Formula & Space group & System & Theory & Remark & Result \\
\hline
Ag2ZnPbS4 & I-4 & - & AM05 & - & formation energy from the elements -0.2 eV per atom \\
CaAl2SiGeO8 & P3 & - & HSE06 & doubtful: it includes the strain energy of another functional's geometry & mixing enthalpy with respect to P-3 CaAl2Si2O8 and P-3 CaAl2Ge2O8 5.422 meV per atom \\
Sn3PbGe8 & Cm & - & PBEsol & - & volume 27 Å3/atom \\
MgCdZnSe3 & P1 & - & r2SCAN+rVV10 & - & volume 25 Å3/atom \\
Mg4STe3 & Amm2 & - & LDA & - & B_0 42 GPa \\
MgZnS2 & P3m1 & +1.2% biaxial strain in the (0001) plane & PBEsol on HSE06 bands + spin-orbit coupling & - & 300 K electron mobility averaged over x, y and z 263.4 cm²/(V s); average electron mobility in the strained plane at 300 K 280.7 cm²/(V s); electron mobility μ_⊥ (perpendicular to the strained plane, T = 300 K) 228.8 cm²/(V s); p-type carrier mobility at 300 K (orientational average) 18.98 cm²/(V s); mean μ_p within the strained plane at T = 300 K 16.09 cm²/(V s); hole drift mobility perpendicular to the plane of strain (T = 300 K) 24.76 cm²/(V s) \\
LaAuIn2Si & Imm2 & - & PBEsol & without LO-TO splitting & highest phonon wavenumber at q = 0 (without LO–TO splitting) 332 cm^-1 \\
SiF4 & I-43m & - & HSE06+D3 & - & lowest zone-centre optic mode frequency (negative when imaginary) 108.3 cm^-1 \\
Ba2OsBiO6 & R-3 & uniaxially strained by +1.5% along [1-100] & B3LYP & not the ground state & theoretical band gap 2.3 eV \\
Ru2ZnAl3 & Cmmm & - & r²SCAN & - & formation energy from the elements -0.6 eV per atom \\
SrAg5 & F-43m & pressurized to 2 GPa & PET-OMat-S (machine-learned potential) & - & lowest zone-centre optic mode frequency (negative when imaginary) 52.30 cm^-1 \\
YAgSe2 & P2/m & - & PBEsol & - & formation energy from the elements -1.2 eV per atom \\
YCu4Si2 & I4/mmm & - & WC & - & near-Fermi-level density of states (DOS, window half-width ≈ 0.2 eV) 0.295 states/eV per atom \\
BaAu2GeTe4 & I222 & - & PET-MAD-S 1.6 (machine-learned potential) & doubtful: it relaxed to a cell whose proportions differ from the given one's by over 8% & formation energy from the elements -0.6 eV per atom \\
HfZrPb & P4/nmm & on the lattice of HfZrSn & MACE-MPA-0 (machine-learned potential) & - & lowest zone-centre optic mode frequency (negative when imaginary) 48.11 cm^-1 \\
cobalt(III) bromide & C2/m & - & r2SCAN+SOC & - & theoretical band gap 1.3 eV \\